Calculated properties

When Fe<sub>2</sub>CoNi (space group Pmmm, #47) is calculated with PET-OMat-S (machine-learned potential), the enthalpy of formation is 0.00 eV per atom. When ordered Sc<sub>0.5</sub>Al<sub>0.5</sub>N (space group C2/m, #12) is calculated with PET-OMAD-S (machine-learned potential), the enthalpy of formation is -1.66 eV per atom. We ran PBE on MoSiC2 (space group P63mc) and found that its enthalpy of formation is 0.25 eV per atom. We ran MACE-MPA-0 (machine-learned potential) on AlNbO<sub>4</sub> (space group I4<sub>1</sub>/a, #88) and found that its enthalpy of formation is -2.84 eV per atom.